With HSE06, we obtain for the point defect Au_Si in 4H-SiC [P6_3mc, No. 186] (4H polytype, charge 0, spin 3/2, on the hexagonal site of Si, about C3v symmetry, nucleus: Si with 4 C at 1.86 to 1.88 Å, 3.11 Å from the atom with the most spin, mean of 3 alike) (remark: the isotropic part lacks core polarization) a smallest-magnitude principal value of the ²⁹Si hyperfine tensor of 2.72 MHz, a middle principal silicon-29 HFC value by magnitude of 3.43 MHz and a ²⁹Si A-tensor eigenvalue of greatest magnitude of 3.56 MHz.